## BeCO3 [I4_1/acd, #142]
r2SCAN results
density: 2.23 g/cm³
energy above competing phases: 9 meV/atom
cohesive energy: 6.04 eV/atom

## RbNb3O2N4 [Cmcm]
r2SCAN+rVV10 results
density: 4.87 g/cm³
energy above competing phases: 32 meV/atom
cohesive energy: 6.24 eV/atom

## RbBiTi2O6 [I4mm, #107]
r2SCAN+rVV10 results
density: 6.09 g/cm³
energy above competing phases: 31 meV/atom
cohesive energy: 5.71 eV/atom

## YPdAs [P6_3mc, #186]
r2SCAN results
density: 7.51 g/cm³
cohesive energy: 4.99 eV/atom
states at Fermi level: 0.12 per eV per atom

## beta-IrSn4
PBE results
density: 9.27 g/cm³
energy above competing phases: 7 meV/atom
cohesive energy: 4.18 eV/atom
states at Fermi level: 0.37 per eV per atom

## KIrIn2 [Cmcm]
r2SCAN results
density: 7.16 g/cm³
energy above competing phases: 78 meV/atom
cohesive energy: 3.34 eV/atom
states at Fermi level: 0.48 per eV per atom

## IrCl2F4 [P-1, #2]
r2SCAN results
density: 4.35 g/cm³
energy above competing phases: 14 meV/atom
cohesive energy: 3.12 eV/atom

## PbI2 [C2, #5]
PBE results
density: 5.21 g/cm³
energy above competing phases: 81 meV/atom
cohesive energy: 2.45 eV/atom
experiment: PbI2 (2H, P-3m1): density = 6.16 g/cm³; PbI2 (P-3m1): cohesive energy = 2.02 eV per atom (heats of formation)

## CuFeO(AsO4) [C2/c, #15]
r2SCAN results
density: 4.96 g/cm³
cohesive energy: 4.47 eV/atom

## CePtSi [I4_1md, #109]
PBE results
density: 9.56 g/cm³
energy above competing phases: -68 meV/atom
cohesive energy: 5.93 eV/atom
states at Fermi level: 1.58 per eV per atom

## Mo5O14Cl2 [Cm, #8]
r2SCAN results
density: 3.95 g/cm³
energy above competing phases: 29 meV/atom
cohesive energy: 5.29 eV/atom

## La3CrAs5 [P6_3/mcm, #193]
r2SCAN results
density: 6.71 g/cm³
energy above competing phases: 78 meV/atom
cohesive energy: 4.53 eV/atom
states at Fermi level: 0.29 per eV per atom

## half-Heusler CaAuBi
r2SCAN+rVV10 results
density: 9.15 g/cm³
energy above competing phases: -94 meV/atom
cohesive energy: 3.65 eV/atom
states at Fermi level: 0.09 per eV per atom

## Tl8Bi2O7 [P2]
r2SCAN results
density: 9.15 g/cm³
energy above competing phases: 49 meV/atom
cohesive energy: 3.22 eV/atom

## K2AgMnCl6 [I4/m]
r2SCAN+U results
density: 3.00 g/cm³
energy above competing phases: 3 meV/atom
states at Fermi level: 0.12 per eV per atom

## ZnHfF6 [R-3]
PBE results
density: 4.48 g/cm³
energy above competing phases: -44 meV/atom
cohesive energy: 5.04 eV/atom